LAK on r²SCAN geometries run on amorphous InGaZnO4, O atom (bonded to 2 In and 1 Ga; 3.42 Å from the defect) at an O vacancy holding two H (charge +2; as one H on metal and a hydroxyl; the missing O was bonded to 1 In and 2 Ga; nearest metals Ga at 1.9 Å, Ga at 2.1 Å, In at 2.3 Å, Zn at 2.9 Å and Zn at 3.1 Å) (remark: such values missed their lab check; a learned potential made the glass; includes a lasting rearrangement of the glass) finished: NQCC C_Q for ¹⁷O = 3.96 MHz